DFT results

- C2 Ge3 S2 (space group #143): AM05 (remark: doubtful: it includes the strain energy of another functional's geometry) formation energy per atom 0.51 eV/atom
- Al2 C4 Ta3 Ti3 (space group #164): SevenNet-l3i5 (machine-learned potential) formation energy per atom -0.77 eV/atom
- Nb1 O4 Zr1 (space group #115): PBEsol formation energy per atom -2.96 eV/atom
- W7Cr (space group C2/m): RPBE formation energy per atom 0.04 eV/atom
- Al3 B1 Ga2 N6 (space group #156): MACE-MPA-0 (machine-learned potential) formation energy per atom -0.92 eV/atom
- C2 Hf1 N2 W3 (space group #25): PET-OMat-S (machine-learned potential) formation energy per atom -0.28 eV/atom
- Zr3TiGaAl3 (space group Pm): PET-OMat-S (machine-learned potential) formation energy per atom -0.44 eV/atom
- ZrNbC2 (space group R-3m): SevenNet-l3i5 (machine-learned potential) formation energy per atom -0.73 eV/atom
- NaCl-type GaAs: r²SCAN formation energy per atom -0.06 eV/atom; vs experimental value: GaAs (F-43m): formation enthalpy = -17 kcal/mol (298 K)
- As4 Ba1 Fe2 (space group #70): PBE formation energy per atom -0.39 eV/atom
- TaCoSi (space group Pnma): PBE formation energy per atom -0.72 eV/atom
- Cs1 F6 Pb2 Rb1 (space group #123): PBE+D3(BJ) (remark: doubtful: it includes the strain energy of another functional's geometry) formation energy per atom -2.57 eV/atom
- RuCo (space group P3m1): PBEsol formation energy per atom 0.13 eV/atom
- C1 N1 Nb1 Ti1 (space group #123): PBE formation energy per atom -1.12 eV/atom
- Hf2 O8 Ti1 Zr1 (space group #38): MACE-MPA-0 (machine-learned potential) formation energy per atom -3.46 eV/atom
- Ba3 Ni4 Sn8 (space group #12): PBE formation energy per atom -0.42 eV/atom
- Al3 B2 N6 Y1 (space group #8): LDA formation energy per atom -1.37 eV/atom
- ordered Mg0.5Zn0.5O (space group #156), ordered P3m1 structure with 33% unlike-atom pairs: PBEsol formation energy per atom -2.08 eV/atom
- ZrTa2W2Cr (space group C2/m): PET-OMat-S (machine-learned potential) formation energy per atom 0.16 eV/atom
- Mo1 Ru1 (space group #221): PBE formation energy per atom 0.34 eV/atom
- O6 Pb1 Sn1 Sr2 (space group #225): PBE formation energy per atom -1.88 eV/atom
- Al1 Ga4 In1 P6 (space group #146): RPBE (remark: doubtful: it includes the strain energy of another functional's geometry) formation energy per atom -0.38 eV/atom
- Co1 Ni1 O4 Pd2 (space group #10): PBEsol formation energy per atom -0.84 eV/atom
- Ga1 O6 Sr2 V1 (space group #225): PBEsol formation energy per atom -2.66 eV/atom